Computed values

When WOCl4 adsorbed on the clean m-ZrO2(-111) surface (0.75 intact molecules per nm²) is calculated with r2SCAN+rVV10 (remark: partly dissociated, with a bond stretched by over 18%), the net QTAIM charge of the adsorbate is -0.32 e and the ΔE_vac on adsorption is 0.90 eV.

We ran r2SCAN+rVV10 on Si2H6 adsorption on Si0.5Ge0.5(100), each dimer OH-terminated at Si and H-terminated at Ge, in an alternating (zigzag) arrangement along the row (0.82 intact molecules per nm²) (remark: one random arrangement of the alloy; at best metastable, as a reacted form is lower in r2SCAN+rVV10; some Bader basins are ill defined) and found that its net QTAIM charge of the adsorbate is 0.00 e.

We ran rev-vdW-DF2 on Al(CH3)3Cl(ads) on Ni(111) (remark: a bond is so stretched that an adsorbate may be little more than its pieces) and found that its net atoms-in-molecules (AIM) charge of the adsorbate is 0.04 e, its change in work function due to adsorption of one adsorbate per 0.85 nm² is -0.68 eV and its harmonic ν_max of the adsorbate is 3016 1/cm.

We ran r2SCAN+rVV10 on ZnEt2 adsorbed on GaN(10-10), with one F on each top Ga and one H on each top N (coverage 1.01 per nm², intact) and found that its net QTAIM charge of the adsorbate is 0.05 e and its ΔE_vac on adsorption is -0.14 eV.